Simulation summary

We ran HSE03 on A15 V3Au and found that its Poisson's ratio ν_H in the Hill approximation is 0.297, its longitudinal wave velocity of the polycrystalline aggregate is 5.803 km/s, its v_t (polycrystal) is 3.116 km/s and its elastic Debye temperature θ_D is 429.3 K.
When MoPtGa in Cmmm (+2% uniaxial strain along [100]) is calculated with DFT (r2SCAN), the lattice parameter along the a axis is 3.954 Å, the unit-cell parameter b is 11.76 Å, the length of lattice vector c is 3.943 Å, the theoretical density is 13.07 g/cm3, the mean nearest-neighbour (NN) spacing is 2.611 Å and the distance from molybdenum to the closest atom in its first coordination shell is 2.528 Å.